When Sr₃Te₂O₉ in No. 194 is calculated with DFT (r2SCAN), the Te 5s electron count per atom (filled states) is 0.7, the tellurium 5s band centre (filled states only, valence band top at zero) is -9.04 eV, the Te 5p electron count per atom (filled states) is 1.3, the tellurium 5p band centre (filled states only, valence band top at zero) is -4.97 eV, the O 2p electron count per atom (filled states) is 5.1 and the oxygen 2p band centre (filled states only, valence band top at zero) is -2.08 eV.
When ZnCo4S8 in F-43m is calculated with DFT (r2SCAN), the E_form is -0.48 eV/atom.
We ran DFT (r2SCAN) on Cu₄Au₂Al in No. 65 and found that its Cu 3d electron count per atom (filled states) is 9.8, its occupied Cu 3d band centre relative to EF is -3.07 eV, its Au 5d electron count per atom (filled states) is 9.7, its occupied Au 5d band centre relative to EF is -5.12 eV, its Al 3p electron count per atom (filled states) is 2.7 and its occupied Al 3p band centre relative to EF is -4.52 eV.
We ran DFT (r2SCAN) on InGeO3 in P-31m and found that its Vzz at the In nucleus is 2.28 ×10²¹ V/m², its EFG asymmetry (In) is 0.00, its magnitude of CQ(In) is 42.6 MHz, its highest NQR transition frequency for In is 7.10 MHz, its Vzz at the Ge nucleus is -6.13 ×10²¹ V/m² and its EFG asymmetry (Ge) is 0.00.
We ran r²SCAN + spin-orbit coupling on C₁₄H₁₆N₂O₆S₂ in No. 14 and found that its hole-band spin splitting is 0.00 meV, its valence-band spin-splitting constant is 0.00 eV Å, its conduction-band spin splitting Δc is 0.00 meV and its CB spin-splitting coefficient α is 0.00 eV Å.
We ran r²SCAN+rVV10 on Tl₂PbCeS₄ in No. 10 and found that its average Bader volume of Tl is 30.3 Å³, its average Bader volume of Pb is 24.1 Å³, its average Bader volume of Ce is 18.9 Å³ and its average Bader volume of S is 28.8 Å³.
We ran r²SCAN shifted to the HSE06 gap on Li₂BaSiS₄ in No. 121 and found that its refractive index in the long-wavelength limit is 2.09, its electronic contribution to the dielectric constant is 4.37, its 589 nm refractive index is 2.16, its long-wavelength birefringence is 0.000, its Δn at 589 nm is 0.000 and its constringence is 24.
We ran DFT (r2SCAN) on Zr2CoNiIr2Al2 in P-4m2 and found that its distance between the nearest cobalt and aluminum atoms is 2.69 angstrom, its distance between the nearest iridium and aluminum atoms is 2.69 angstrom, its distance between the nearest zirconium and iridium atoms is 2.69 angstrom and its distance between the nearest zirconium and nickel atoms is 2.69 angstrom.
We ran DFT (r2SCAN) on SrCu₅P₂ in No. 71 and found that its N(EF) is 0.29 per eV per atom.
When La3MgN in Pm-3m is calculated with r²SCAN+rVV10, the reflectivity at 450 nm is 55 %, the reflectivity at 550 nm is 56 %, the reflectivity at 633 nm is 59 % and the reflectivity at 650 nm is 59 %.
We ran DFT (r2SCAN) on Tl₂Ra₂Cu₂HgO₈ in No. 107 and found that its distance between the nearest copper and oxygen atoms is 1.95 angstrom, its distance between the nearest thallium and oxygen atoms is 1.98 angstrom, its distance between the nearest mercury and oxygen atoms is 2.07 angstrom and its distance between the nearest radium and oxygen atoms is 2.68 angstrom.
We ran DFT (r2SCAN) on Y₃CuAu₂Cd₂In in No. 38 and found that its plasma frequency is 3.85 eV, its rms Fermi velocity ⟨v_F²⟩^(1/2) is 4.25 ×10⁵ m/s, its resistivity–mean free path product (ρλ) is 16.4 ×10⁻¹⁶ Ω m², its smallest principal plasma frequency is 2.91 eV, its largest intraband plasma frequency is 5.24 eV and its electrical resistivity times electron mean free path (ρ·λ) for transport along the best axis is 8.84 ×10⁻¹⁶ Ω m².